Calculated properties

the gas-phase dissociative electron attachment e⁻ + BCl2(OiPr) → BCl(OiPr) + Cl⁻ by r2SCAN-D4//ωB97X-D3(BJ) (remark: not checked against measurements) -> reaction threshold energy from thermochemistry at 0 K 1.44 eV
gas-phase reaction GaMe2Ph → GaMe2 + Ph by a collision-limit estimate on CCSD(T)//PBE0-D3(BJ) (remark: not checked against measurements) -> log10 of the upper-bound first-order rate constant (s⁻¹) in the high-pressure limit at 200 °C -21.8, log10 of the upper-bound first-order rate constant (s⁻¹) in the high-pressure limit at 300 °C -14.6, log10 of the upper-bound first-order rate constant (s⁻¹) in the high-pressure limit at 400 °C -9.6
interstitial H at the interfaces of Si3N4 on both polar surfaces of GaN, in Si3N4 (amorphous), d = 1.8 Å from interface 2 with GaN(000-1), N face, bonded to 1 N and to 1 Si in charge states +1 and -1, respectively by r²SCAN (remark: one site in one model; a metastable level in HSE06; the H stays a proton, with its electrons on the stack's own atoms; its depth differs with its charge; the same calculation in HSE06 missed its lab check) -> trap energy ET − EV for the 0/-1 transition, with respect to the GaN valence band 2.30 eV
sp²-bonded amorphous phase of BN, one He atom, passing through a ring of 7 B and 7 N at one periodic cell's bottleneck, centred 2.01 Å from the nearest atom of the undisturbed structure, closest contact 2.16 Å between He of the gas and N of the glass by r2SCAN on r2SCAN+rVV10 geometries (remark: not checked against measurements; the glass is a bond-switching model) -> energy barrier for permeation from the gas phase to the highest saddle point on the most favourable path through the glass 1.10 eV, percolation barrier for diffusion through the glass, measured from the deepest site 1.11 eV
CH3CH2CH(ads) → CH3CH2C(ads) + H(ads) on the Ir(211) surface by harmonic transition-state theory on rev-vdW-DF2 (remark: this method missed its lab check on barriers) -> log₁₀ of the forward rate constant kf (s⁻¹) at 200 °C 10.9, log₁₀ of the forward rate constant kf (s⁻¹) at 300 °C 11.4, log₁₀ of the forward rate constant kf (s⁻¹) at 400 °C 11.6, log10(k_rev/s⁻¹) at 300 °C, per site at unit coverages 5.5
AlNi (Pm-3m), pulled along [100] under a steady isostatic pressure of 4 GPa, otherwise free to deform, stress and strain zeroed after pressurization by r²SCAN (remark: past the first instability in r2SCAN) -> relative change in volume ΔV/V0 under 40% tensile strain 11.4 %, relative change in volume ΔV/V0 under 42.5% tensile strain 12.9 %, relative change in volume ΔV/V0 under 45% tensile strain 14.5 %, relative change in volume ΔV/V0 under 47.5% tensile strain 16.0 %, relative change in volume ΔV/V0 under 50% tensile strain 17.6 %, relative change in volume ΔV/V0 under 52.5% tensile strain 19.3 %
SiH4(ads) → SiH3(ads) + H(ads) on the Cu(111) surface by harmonic transition-state theory on optB88-vdW//rev-vdW-DF2 (remark: the same calculation in rev-vdW-DF2 missed its lab check on barriers) -> log₁₀ of the forward rate constant kf (s⁻¹) at 200 °C 13.0, log₁₀ of the forward rate constant kf (s⁻¹) at 300 °C 13.0, log₁₀ of the forward rate constant kf (s⁻¹) at 400 °C 13.1, log10(k_rev/s⁻¹) at 300 °C, per site at unit coverages 8.8, log10 γ at 300 °C, γ = reaction probability per gas-surface collision -0.9
surface-bound Mo(NH)Br2 on (001)-oriented, Mo/N-terminated beta-phase Mo2N by rev-vdW-DF2 (remark: some starts fell apart, so it may be short-lived) -> intra-adsorbate N–H bond length 1.03 Å